With LDA, we obtain for CoFeB2 (#38) a net magnetic moment of 0.15 μB/atom.
With SOGGA, we obtain for AlCu6Co (#123) a net magnetic moment of 0.00 μB/atom.
Calculations on Fe2NiSn3 (Cmmm) with HSE06 yield a net magnetic moment of 0.92 μB/atom.
Calculations on TaFe6Ga (P4/mmm) with TM yield a net magnetic moment of 1.46 μB/atom.
With AM05+SOC, we obtain for ReCsF6 (#166) a net magnetic moment of 0.23 μB/atom.
Calculations on NiFe2Cs3F9 (#5) with PBE+U yield a net magnetic moment of 0.13 μB/atom.
Calculations on Cu7Co (#187) with OFR2 yield a net magnetic moment of 0.17 μB/atom.
Calculations on Co8Nb (#139) (lattice fixed to that of NbRu8) with PBEsol yield a net magnetic moment of 1.30 μB/atom.